Simulation summary

| crystal | system | method | remark | result |
|---|---|---|---|---|
| (101) surface of α-cristobalite SiO$_2$ with a single-silanol density of 4.9 nm⁻² | etch step (*O)3SiF + CF4(g) → (*O)2SiF2 + *OCF3 (CF4 breaking the Si-O back bond), cell area 1.63 nm² | HSE06-D3(BJ)//r²SCAN+rVV10 | r2SCAN+rVV10 missed its lab check on barriers | E$_{act}$ (adsorbed reactants → TS) 3.71 eV; transition-state energy relative to the separated reactants 3.56 eV; backward barrier 3.03 eV; effective activation energy E$_a$,eff (greatest rise from any state to any later state) 3.71 eV |
| Cl-passivated Si$_{0.5}$Ge$_{0.5}$(001)-(2×1) strained to the Si lattice constant (−2.0%) | reaction H(g) + Cl* → HCl(g) (abstraction by a radical) at a surface Si atom, 2.36 nm² supercell | rev-vdW-DF2//r²SCAN+rVV10 | r2SCAN+rVV10 missed its lab check on barriers; one random arrangement of the alloy | barrier height referenced to the adsorbed state 0.12 eV; transition-state energy relative to the separated reactants 0.08 eV; reverse activation energy from the adsorbed products 0.86 eV; overall activation energy, largest rise from any state to a later one, with desorption included 0.28 eV |
| mono-H-terminated Si(100)-(2×1) (one H bonded to each dimer atom) | etch step (*Si)2(*SiH)SiH + H2(g) → (*Si)2SiH2 + *SiH2 (H2 breaking the Si-Si dimer bond), 1.18 nm² supercell | ωB97M-V//r²SCAN+rVV10 | r2SCAN+rVV10 missed its lab check on barriers | E(TS) − E(adsorbed state) 2.70 eV; transition-state energy relative to the separated reactants 2.64 eV; barrier height for the reverse reaction 2.98 eV; max_(i<j) (E$_j$ − E$_i$) along the reaction path 2.70 eV |
| amorphous HfO$_2$ with 6.7 × 10¹⁴ F atoms/cm² | reaction F* + aniline → NHPh* + HF, surface cell area 1.19 nm² | rev-vdW-DF2//r²SCAN+rVV10 | r2SCAN+rVV10 missed its lab check on barriers; includes a rearrangement of the surface; one patch of a glass that a learned potential made; the slab has a lower form | surface reaction barrier starting from the adsorbed state 2.18 eV |
| free sheet of graphene | etch step O3(g) → O (on 2 C) + O2 (near the surface, with no covalent bond to it) (O3 breaking its O-O bond), 1.30 nm² supercell | r²SCAN+rVV10 | not checked against measurements; its electronic state is in doubt | E(TS) − E(adsorbed state) 0.75 eV; transition-state energy relative to the separated reactants 0.35 eV; barrier height for the reverse reaction 1.23 eV |
| H-covered AlN(0001)-2×2 with N adatoms | reaction H* + H* → H2(g) (recombinative desorption) at an adatom and the nearest rest atom (N-H and Al-H), cell area 1.00 nm² | r²SCAN+rVV10 | this method missed its lab check on barriers | activation energy E$_a$ 2.96 eV; reverse activation energy relative to the adsorbed products 0.20 eV |
| (110)-oriented ZnF$_2$ surface | ligand transfer F* + SiHCl(CH3)2 → Cl* + SiHF(CH3)2, which hands Cl to a top Zn atom (originally bonded to 5 F), 1.65 nm² supercell | ωB97M-V//r²SCAN+rVV10 | r2SCAN+rVV10 missed its lab check on barriers | E(TS) − E(adsorbed state) 0.83 eV; transition-state energy relative to the separated reactants -0.21 eV; reverse activation energy from the adsorbed products 0.83 eV |
| OH-terminated amorphous Al$_2$O$_3$ (7.2 OH nm⁻²) | reaction OH* + benzotriazole → C6H4N3* + H2O, surface cell area 1.11 nm² | HSE06-D3(BJ)//r²SCAN+rVV10 | r2SCAN+rVV10 missed its lab check on barriers; a higher saddle may lie on the way; includes a surface proton's move; one patch of a glass that a learned potential made; other bonds change too; the slab has a lower form | surface reaction barrier starting from the adsorbed state 0.54 eV |
| clean Ge(001)-(2×1) under −1.5% biaxial strain | reaction PH3(g) → PH2* + H* (dissociative adsorption) at the two atoms of one dimer (bare Ge and bare Ge), 2.48 nm² supercell | RPBE//r²SCAN+rVV10 | r2SCAN+rVV10 missed its lab check on barriers | barrier height referenced to the adsorbed state 0.91 eV; transition-state energy relative to the separated reactants 0.52 eV; reverse activation barrier E$_a$(rev) 1.31 eV |
| monolayer MoS2, with one top S in 16 missing | etch step HBr(g) → Br (on 1 Mo) + H (on 2 Mo) (HBr splitting its H-Br bond, starting over Mo and S), 1.40 nm² supercell | rev-vdW-DF2//r²SCAN+rVV10 | not checked against measurements | E(TS) − E(adsorbed state) 0.48 eV; transition-state energy relative to the separated reactants 0.23 eV; barrier height for the reverse reaction 0.46 eV; max_(i<j) (E$_j$ − E$_i$) along the reaction path 0.48 eV |
| OH-terminated amorphous TiO$_2$ (4.1 OH nm⁻²) | reaction HfI4 → HfI3* + I*, surface cell area 1.46 nm² | optB88-vdW//r²SCAN+rVV10 | r2SCAN+rVV10 missed its lab check on barriers; one patch of a glass that a learned potential made | surface reaction barrier starting from the adsorbed state 0.77 eV; transition-state energy relative to the separated reactants -1.33 eV |
| otherwise uncovered (110) surface of GaAs | reaction H* + H* → H2(g) (recombinative desorption) at two bonded surface atoms (Ga-H and As-H), 1.35 nm² supercell | HSE06-D3(BJ)//r²SCAN+rVV10 | r2SCAN+rVV10 missed its lab check on barriers; a higher saddle may lie on the way | barrier height 1.45 eV; reverse activation energy from the adsorbed products 1.34 eV |
| clean Cu(111) | reaction Mo(MeCp)(CO)2(NO) → O* + C8H7MoNO2* (Mo(MeCp)(CO)2(NO) = dicarbonyl(methylcyclopentadienyl)(nitrosyl)molybdenum), surface cell area 0.88 nm² | optB88-vdW//r²SCAN+rVV10 | r2SCAN+rVV10 missed its lab check on barriers | surface reaction barrier starting from the adsorbed state 0.79 eV; transition-state energy relative to the separated reactants -0.01 eV |
| amorphous Si3N4 with 4.3 NH2 and 4.3 NH per nm², carrying the product of Mo(C6H6)2 → Mo(C6H6)* + C6H6 | reaction Mo(C6H6)* + H2 → MoH(C6H6·H)*, surface cell area 1.16 nm² | rev-vdW-DF2//r²SCAN+rVV10 | not checked against measurements; a lower path may exist; includes a rearrangement of the surface; its edge-sharing tetrahedra may be unusually reactive; one patch of a glass that a learned potential made; the adsorbed molecule has a nearly broken bond; the precursor's own reaction is doubtful; the slab has a lower form | surface reaction barrier starting from the adsorbed state 0.87 eV |